Calculated properties

With PBE, we obtain for the (001) surface of orthorhombic iridium monosilicide (6.3 Å slab) a surface energy of 2.1 J/m2.
Calculations on the (100) surface of HfTiO4 [I-4m2] (7.7 Å film) with PET-OMat-S (machine-learned potential) yield a surface energy of 0.7 J/m2.